When rhombohedral Cd6S5Te [R3] is calculated with PET-OMat-S (machine-learned potential), the formation enthalpy is -0.60 eV atom⁻¹.